Simulation summary

1. TiW2Mn (110) (F-43m), 4.3 Å thick film: BLYP (remark: doubtful: it includes the strain energy of another functional's geometry) surface energy 2.19 J/m2
2. PdAl2 (110) (Fm-3m), 10.4 Å thick film: DFT-r2SCAN average nearest-neighbor distance 2.518 angstrom, slab thickness d between the centres of the outermost atoms 8.288 angstrom, minimum nearest-neighbour distance 2.491 angstrom
3. La2YLu3O9 (P3m1), Sr_Lu center (site 2 of 3), sublattice concentration 1/9: DFT-PBEsol M_tot per cell 1 Bohr magnetons, max. atomic spin moment ms 0.157 Bohr magnetons
4. Ba4Ga3Ge (Pmm2), neutral V_Ba center (next to 8 Ba, 3 Ga and 4 Ge), 32-atom supercell, referenced to the pure elements: DFT-PBEsol formation enthalpy 2.03 eV
5. SrPd4Bi2, (001) film, about 11 Å thick (on the ordered crystal's own axes), with As for the outermost Bi: DFT (LDA) near-Fermi-level density of states (DOS, window half-width ≈ 0.2 eV) 0.615 states/eV per atom
6. scandium vanadate (P2/c): DFT-PBEsol polycrystalline shear wave velocity 3.577 km s⁻¹, Debye characteristic temperature from elastic data 554.5 K
7. PtTiNb2S8 (P3m1), W_Nb center (site 2 of 2), sublattice concentration 1/8: rev-vdW-DF2 (remark: doubtful: it includes the strain energy of another functional's geometry) substitution energy 1.62 eV
8. YTaN2 (Pnma): DFT-PBEsol (remark: without LO-TO splitting) highest-frequency Γ mode without LO–TO splitting 716 1/cm
9. LiO2Cl (P42/ncm), sheet, 1 layer: DFT (LDA) EA 1.88 eV
10. BaGd2PdO5 (P4/mbm): HSE03 max. atomic spin moment ms 6.844 Bohr magnetons
11. SrAu2SnSe4 (I222): BLYP calculated Eg 0.43 eV
12. NbCuAl (110) (I4mm), 16.2 Å thick film: DFT-PBEsol near-Fermi-level density of states (DOS, window half-width ≈ 0.2 eV) 0.497 states/eV per atom
13. Mo2V2S7Se (P3m1), Sc_Mo center (site 1 of 2), sublattice concentration 1/6: rVV10 lattice parameter a 3.272 angstrom, unit-cell parameter c 24.46 angstrom, average bond length at the dopant site (6 nearest neighbors) 2.550 angstrom, relative change in volume per atom 1.705 %
14. MgCd2ZnTe4 (C2), Bi_Te center (site 1 of 5), sublattice concentration 1/16: r2SCAN+SOC (remark: doubtful: it includes the strain energy of another functional's geometry) substitution energy 2.16 eV
15. ZrCoSi (100) (Pnma), 16.0 Å thick film: r2SCAN+rVV10 surface energy 2.69 J/m2
16. Hf5Mn4Ga (P4/mmm): DFT-HSE06 (remark: doubtful: it includes the strain energy of another functional's geometry) formation energy 0.19 eV atom⁻¹
17. SnGe2Si4 (Imm2), neutral Si vacancy (site 7 of 8), 28-atom cell, from the pure elements: DFT-HSE06 (remark: doubtful: it includes the strain energy of another functional's geometry) formation enthalpy 2.69 eV
18. Ba2CuZn3Sn4 (P-4m2), neutral Zn vacancy (4-fold site), 30-atom cell, from the pure elements: DFT-PBEsol (remark: doubtful) formation enthalpy 0.65 eV
19. Ti3NTe (Cmcm), neutral H interstitial, 30-atom cell: DFT-r2SCAN greatest distance moved by any host atom 0.053 angstrom
20. Nb5Cr (010) (Cmmm), 6.7 Å thick film: HSE12s (remark: doubtful: the k-mesh, or the interpolation on it, may be too coarse) work function 4.63 eV
21. Sn2GeSiO8 (P2/m): DFT-r2SCAN formation energy -2.01 eV atom⁻¹
22. AgHg2AlS4 (I-42m), In substituting for Hg, 1 in 8: DFT-HSE06 calculated largest energy gap near the Fermi level 1.454 eV, calculated E_gap (HOMO-LUMO) 0.000 eV
23. Y6Au4AlGa (I4/mmm): DFT-PBEsol formation energy -0.76 eV atom⁻¹
24. MnAu2Ag6 (001) (C2/m), 12.1 Å thick film: r2SCAN+rVV10 work function 4.33 eV
25. Ga4AlAs2Sb3 (Cm), Sn_Sb center (site 3 of 3), sublattice concentration 1/9: DFT-r2SCAN substitution energy 1.04 eV
26. Y3Sb2S (P-3m1), Pb_Sb center, sublattice concentration 1/8: DFT-r2SCAN lattice parameter a 4.247 angstrom, unit-cell parameter c 10.37 angstrom, average bond length at the dopant site (6 nearest neighbors) 3.043 angstrom, relative change in volume per atom 0.528 %
27. HfNb2VN4 (11-20) (P3m1), 4.4 Å thick film: vdW-DF3-opt1 near-Fermi-level density of states (DOS, window half-width ≈ 0.2 eV) 0.686 states/eV per atom
28. YSc2Al (P4mm): PET-OMat-S (machine-learned potential) bulk modulus K 56 GPa
29. Ti4Co (I4/m), (100) surface, 14.0 Å film: DFT-PBEsol near-Fermi-level density of states (DOS, window half-width ≈ 0.2 eV) 1.338 states/eV per atom
30. NbPd14Zn (P4/mmm), neutral V_Pd center (site 3 of 5), 32-atom supercell, referenced to the pure elements: r2SCAN+D3(BJ)-ATM formation enthalpy 1.66 eV
31. NbIrPb (F-43m): DFT (LDA) (remark: doubtful) hole effective mass (harmonic mean over directions) 0.360 m_e
32. Cs2K2CdAs2 (R-3m): DFT-r2SCAN bulk modulus K 14 GPa